## unmodified palladium (111), ordered monolayer of the thiol C6H6S (R-SH → RS* + ½ H2, R = phenyl), surface density 3.81 molecules per nm², 2 in each cell
rev-vdW-DF2 results
remark: not checked against measurements; r2SCAN+rVV10's magnetism here may be an artefact
ΔE_rxn per molecule (vs uncoated surface + gas, negative if favourable): -1.88 eV
SAM formation energy per area vs the unfunctionalized surface and gas-phase precursor (favorable when negative): -7.2 eV/nm²
φ (uncoated substrate): 5.56 eV

## clean TiN(100), ordered monolayer of the thiol C11H22S (R-SH → RS* + ½ H2, R = undec-10-enyl), surface density 3.74 molecules per nm², 1 in each cell
BEEF-vdW on rev-vdW-DF2 geometries results
remark: not checked against measurements
ΔE_rxn per molecule (vs uncoated surface + gas, negative if favourable): -1.31 eV
φ (uncoated substrate): 3.15 eV

## bare tetragonal SrTiO3(001), SrO-ended, ordered monolayer of the thiol C18H38S (R-SH → RS* + H*, R = octadecyl, H* on a surface anion), 3.3 molecules per nm², 1 per cell
optB88-vdW on rev-vdW-DF2 geometries results
remark: not checked against measurements
ΔE_rxn per molecule (vs uncoated surface + gas, negative if favourable): -3.42 eV

## unmodified nickel (111), ordered monolayer of the phosphonic acid C11H26NO3P (R-PO(OH)2 → RPO3H* + ½ H2, R = 11-aminoundecyl), surface density 3.85 molecules per nm², 1 in each cell
rev-vdW-DF2 results
remark: not checked against measurements
ΔE_rxn per molecule (vs uncoated surface + gas, negative if favourable): -2.33 eV
SAM formation energy per area vs the unfunctionalized surface and gas-phase precursor (favorable when negative): -9.0 eV/nm²
φ (uncoated substrate): 5.37 eV

## clean RuO2(110), ordered monolayer of the carboxylic acid C9H18O2 (R-COOH → RCOO* + H*, R = octyl, H* on a surface anion), surface density 3.4 molecules per nm², 2 in each cell
optB88-vdW on rev-vdW-DF2 geometries results
remark: not checked against measurements; r2SCAN+rVV10's magnetism here may be an artefact; without spin, though the layer may be magnetic
ΔE_rxn per molecule (vs uncoated surface + gas, negative if favourable): -3.29 eV

## unmodified tungsten (110), ordered monolayer of the carboxylic acid C13H23F3O2 (R-COOH → RCOO* + ½ H2, R = 12,12,12-trifluorododecyl), surface density 3.54 molecules per nm², 1 in each cell
BEEF-vdW on rev-vdW-DF2 geometries results
remark: not checked against measurements; a carboxylate has bent over, and binds through its carbon too
ΔE_rxn per molecule (vs uncoated surface + gas, negative if favourable): -2.57 eV

## clean NiAl(110), ordered monolayer of the thiol C2H6S (R-SH → RS* + ½ H2, R = ethyl), surface density 3.46 molecules per nm², 2 in each cell
r2SCAN+rVV10 on rev-vdW-DF2 geometries results
remark: not checked against measurements
ΔE_rxn per molecule (vs uncoated surface + gas, negative if favourable): -1.41 eV
φ (uncoated substrate): 4.88 eV

## bare GeO2(110) in the rutile structure, ordered monolayer of the amine C6H7N (R-NH2 → RNH2*, R = phenyl), surface density 2.8 molecules per nm², 1 in each cell
r2SCAN+rVV10 on rev-vdW-DF2 geometries results
remark: not checked against measurements; sensitive to the slab's thickness
ΔE_rxn per molecule (vs uncoated surface + gas, negative if favourable): -2.14 eV